Calculated properties

monoclinic Li₂GeO₃ (lithium metagermanate) [C2/c] was studied in GGA-PBEsol, where its density equals 4.41 g/cm³ and its energy above competing phases equals -55 meV/atom. Measurements on Li2GeO3 (orthorhombic, Cmc21) find a density of 3.53 g/cm³. orthorhombic Pa₃SmNd₂O₁₂ [Fddd] was studied in r²SCAN, where its density equals 9.02 g/cm³ and its energy above competing phases equals 20 meV/atom. orthorhombic Al₅Re₃Sm₄ [C222₁] was studied in GGA-PBEsol, where its density equals 9.18 g/cm³, its energy above competing phases equals 34 meV/atom and its states at Fermi level equals 0.62 per eV per atom. Within r2SCAN+rVV10, monoclinic Ba₅Ru₂O₁₁ [C2/c] is found to have a density of 6.45 g/cm³, an energy above competing phases of -30 meV/atom and a cohesive energy of 5.44 eV/atom. trigonal Hg₂Ag₇ [P3̄m1] was studied in r²SCAN, where its density equals 11.42 g/cm³, its energy above competing phases equals 44 meV/atom, its cohesive energy equals 2.29 eV/atom and its states at Fermi level equals 0.28 per eV per atom. Within r2SCAN+rVV10, Cs2NaTaTe4 [P-1] is found to have a density of 4.74 g/cm³, an energy above competing phases of 37 meV/atom and a cohesive energy of 3.56 eV/atom. hexagonal YAl₂ (yttrium dialuminide) [P6₃/mmc] was studied in r²SCAN, where its density equals 3.91 g/cm³, its energy above competing phases equals 16 meV/atom, its cohesive energy equals 4.33 eV/atom and its states at Fermi level equals 0.60 per eV per atom. In experiments on YAl2 (Fd-3m), the density is 3.933 g/cm³ (X-ray density). trigonal Ga₃AuRh [P3m1] was studied in r²SCAN, where its density equals 10.17 g/cm³, its energy above competing phases equals 23 meV/atom, its cohesive energy equals 3.89 eV/atom and its states at Fermi level equals 0.25 per eV per atom.